{"formula": "NH₂/NH-terminated β-Si₃N₄(0001) (6.0 NH₂ nm⁻², 6.0 NH nm⁻²)", "case": "band of the N-H stretch of hydrogen-bonded NH2 bonded to Si (one mode per cell) at the reacting site before the step N-HfCl(NH2)2* + NH3 → N-Hf(NH2)3* + HCl (earlier: HfCl4 binds at N-H and loses Cl as HCl, then NH3 replaces the grafted group's Cl with NH2, releasing HCl (twice)), 1.5 nm² per periodic cell", "xc": "PBEsol", "remark": "not checked against measurements; rough, from few k-points", "total in-plane IR intensity per cell (both components added) [km/mol]": 1400}
{"formula": "α-cristobalite SiO2(101) with 4.9 single silanols per nm²", "case": "band of the bend of OH bonded to Si (mixed with the Si-O stretch of OH bonded to Si; motion of the slab's own bonds; the 5th highest in wavenumber of 6 such; one mode per cell) at the reacting site before the step Si-O-H* + HfCl4 → Si-O-HfCl3* + HCl (earlier: SiCl4 binds at O-H and loses Cl as HCl, then H2O replaces the grafted group's Cl with OH, releasing HCl (three times)), 1.6 nm² cell", "xc": "PBEsol", "remark": "not checked against measurements; rough, from few k-points", "total in-plane IR intensity per cell (both components added) [km/mol]": 93}
{"formula": "amorphous InGaZnO₄ with 6.9 OH/nm²", "case": "band of the bend of OH bonded to two Zn (mixed with the twist of SiH2 bonded to two O; torsion of OH bonded to Si; the higher in wavenumber of 2 such; one mode per cell) at the reacting site after the step O-SiH2(NEt2)* + H2O → O-SiH2(OH)* + HNEt2 (earlier: SiH2(NEt2)2 binds at O-H and loses NEt2 as HNEt2), 1.2 nm² per periodic cell", "xc": "PBEsol", "remark": "not checked against measurements; one small patch, and a learned potential made the glass; the product may have lower forms; rough, from few k-points", "total in-plane IR intensity per cell (both components added) [km/mol]": 380}
{"formula": "otherwise hydrogen-saturated 2×1 germanium (001) surface", "case": "band of the antisymmetric Ge-H stretch of GeH3 bonded to Ge (2 modes per cell) at the reacting site before the step GeH3* → GeH* + H2(g) (at the two atoms of one dimer (Ge-GeH3 and Ge-H)), 2.6 nm² per periodic cell", "xc": "r2SCAN+rVV10", "remark": "not checked against measurements", "IR intensity per cell from the dynamic dipole normal to the surface [km/mol]": 5.1}
{"formula": "otherwise H-covered Si(001)-2×1", "case": "band of the antisymmetric deformation of SiH3 bonded to Si (2 modes per cell) at the reacting site after the step SiH3CH3(g) → SiH3* + CH3* (at the two atoms of one dimer (bare Si and bare Si)), 2.4 nm² cell", "xc": "PBEsol", "remark": "not checked against measurements; the product may have lower forms; rough, from few k-points", "total in-plane IR intensity per cell (both components added) [km/mol]": 120}
{"formula": "bare W(110)", "case": "band of the scissor of CH2 bonded to C and S (one mode per cell) at the reacting site after the step EtSH → SEt* + H* (EtSH dissociates at a bond to H), 1.1 nm² cell", "xc": "rev-vdW-DF2", "remark": "not checked against measurements; the product may have lower forms", "IR intensity per cell from the dynamic dipole normal to the surface [km/mol]": 0.6}
{"formula": "hydroxylated α-Al₂O₃(0001) slab bearing 15.3 bridging OH per square nanometer of surface", "case": "band of the symmetric Ru-C stretch of C bonded to O and Ru (mixed with the skeletal bend at C bonded to O and Ru; one mode per cell) at the reacting site after the step Ru(chd)(CO)3 → Ru(chd)(CO)2* + CO (chd = 1,3-cyclohexadiene), 1.4 nm² per periodic cell", "xc": "rev-vdW-DF2", "remark": "not checked against measurements; the product may have lower forms", "IR intensity per cell from the dynamic dipole normal to the surface [km/mol]": 4.2}
{"formula": "bare (0001)-oriented Ru", "case": "band of the symmetric C-H stretch of CH3 bonded to Al and Ru (one mode per cell) at the reacting site after the step AlMe3 → AlMe2* + Me*, 1.0 nm² per periodic cell", "xc": "r2SCAN+rVV10", "remark": "not checked against measurements; the product may have lower forms", "IR intensity per cell from the dynamic dipole normal to the surface [km/mol]": 0.1}
{"formula": "hydroxylated monoclinic ZrO₂(001) (bridging OH density 7.5 nm⁻²)", "case": "band of the O-H stretch of hydrogen-bonded OH bonded to two Zr (3 modes per cell) at the reacting site before the step O-H* + SiMe3(NMe2) → O-SiMe3* + HNMe2, 1.1 nm² per periodic cell", "xc": "r2SCAN+rVV10", "remark": "not checked against measurements", "IR intensity per cell from the dynamic dipole normal to the surface [km/mol]": 14}
{"formula": "bare (110)-oriented Mo", "case": "band of the wag of H bonded to Mo and Si (one mode per cell) at the reacting site before the step SiH3* → SiH2* + H* (earlier: SiH4 dissociates at its bond to H), 1.1 nm² per periodic cell", "xc": "r2SCAN+rVV10", "remark": "not checked against measurements", "IR intensity per cell from the dynamic dipole normal to the surface [km/mol]": 0.0}
{"formula": "hydroxylated monoclinic HfO2(-111), with 2.3 terminal OH and 2.3 bridging OH per nm²", "case": "band of the Mo-O stretch of O bonded to three Hf and Mo (mixed with the symmetric Mo-F stretch of F bonded to Hf and Mo; one mode per cell) at the reacting site after the step O-H* + MoF6 → O-MoF5* + HF, 1.3 nm² cell", "xc": "PBEsol", "remark": "not checked against measurements; other bonds also changed, which the equation doesn't show; the product may have lower forms", "IR intensity per cell from the dynamic dipole normal to the surface [km/mol]": 120}
{"formula": "bare Rh(111)", "case": "band of the antisymmetric C-H stretch of CH3 bonded to C (mixed with the symmetric C-H stretch of CH2 bonded to C and Rh; the 2nd highest in wavenumber of 3 such; one mode per cell) at the reacting site after the step ZnEt2 → ZnEt* + Et*, 1.0 nm² cell", "xc": "r2SCAN+rVV10", "remark": "not checked against measurements; the product may have lower forms", "IR intensity per cell from the dynamic dipole normal to the surface [km/mol]": 9.1}